DFT results

## Si-precovered Mo(110) (16.9 Si per nm²) with adsorbed SiCl, 1.12 nm² surface supercell
rev-vdW-DF2 results
remark: the surface itself rearranges
shortest bond between an Si atom of the adsorbate and an Si atom of the surface: 2.35 Å
d_Si–Cl of the adsorbed species: 2.09 Å

## H-covered (11-20) face of 4H-SiC, reaction CH3(g) + H* → CH4(g) (abstraction by a radical) at a surface Si atom, surface cell area 1.07 nm²
rev-vdW-DF2//r2SCAN+rVV10 results
remark: not checked against measurements
reactant adsorption energy (negative if bound): -0.15 eV
overall reaction energy, from separated reactants to separated products: -0.91 eV
reaction energy excluding product desorption (separated reactants to adsorbed products): -1.05 eV
energy required to desorb the gaseous product: 0.14 eV

## ring-opening step cyclo[C(CH$_{2}$CH$_{3}$)(O)CHCHCHCH]* -> CH$_{3}$CH$_{2}$C(O)CHCHCHCH* on the Ni(111) surface
r2SCAN+rVV10//rev-vdW-DF2 results
remark: the same calculation in rev-vdW-DF2 missed its lab check
reaction barrier measured from the adsorbed reactant: 0.47 eV

## an extra Cu atom in amorphous Zr2Al2O7, charge +1, Fermi level at mid-gap, mean over cells' lowest sites
PBEsol on r2SCAN geometries results
remark: not checked against measurements; a learned potential made the glass; the glass settled further in some cells
solution energy with bulk copper as the reference state: 1.06 eV
solution energy relative to a free Cu atom: -3.01 eV

## initially bare α-quartz SiO2(0001), closed by siloxane bridges, after adsorbing 2.8 HCl per nm², 1.44 nm² cell
r2SCAN+rVV10 results
remark: a rebuilt layer, which a real surface needn't reach
mean atoms-in-molecules (AIM) charge by Bader partitioning for added H with O coordination number 1: 0.64 e
d(H-O), mean for added H bonded to 1 O: 0.972 Å

## polar o-phase of HfO$_{2}$ (Pca2₁), (101) film, ε$_{biax}$ = 0%, homogeneous ferroelectric switching with a tetragonal intermediate structure
PBEsol results
remark: not checked against measurements
transition-state energy for polarization switching, relative to the initial polar state: 81.5 meV per formula unit
P$_{s}$ = ΔP/2 along the c axis: 54.4 μC/cm²

## single Ru adatom on bare bixbyite In2O3(111), adsorbate–surface reactions permitted
r2SCAN+rVV10 results
remark: this method missed its lab check; it reacts with the surface, and a lower structure may well be missing
energy gain on adsorption of an isolated atom, E(slab) + E(free atom) − E(adatom/slab): 3.65 eV

## gas-phase reaction SiH2I2 → SiHI2 + H
RPBE//PBE0-D3(BJ) results
remark: not checked against measurements
molar enthalpy of reaction at 298 K: 325.5 kJ/mol